Simulation summary

Within DFT (r2SCAN), Al1 Os2 Re1 V2 (P-3m1) is found to have a modulus of rigidity of 161 GPa and an elastic modulus (E) of 408 GPa.
Within DFT (PBE), Al2 Fe1 Zr6 (P-62m) is found to have a modulus of rigidity of 47.9 GPa and an elastic modulus (E) of 125 GPa.
N4 O1 Ti5 (I4/m) was studied in DFT (PBE), where its modulus of rigidity equals 164 GPa and its elastic modulus (E) equals 407 GPa.
Al4 La1 Rh1 (Pmma) (NSP calculation) was studied in DFT (r2SCAN), where its modulus of rigidity equals 59 GPa and its elastic modulus (E) equals 146 GPa.
H1 Ta1 W7 (Pmm2) was studied in DFT (r2SCAN), where its modulus of rigidity equals 135 GPa and its elastic modulus (E) equals 354 GPa.
Na5AuBi2 (Pmm2) was studied in r2SCAN+rVV10, where its modulus of rigidity equals 7.6 GPa and its elastic modulus (E) equals 19.8 GPa.
Si1 Ta1 Tc2 (Fm-3m) was studied in DFT (r2SCAN), where its modulus of rigidity equals 114 GPa and its elastic modulus (E) equals 300 GPa.
Eu1 S5 Sc4 (R-3m) was studied in DFT (r2SCAN), where its modulus of rigidity equals 56 GPa and its elastic modulus (E) equals 139 GPa.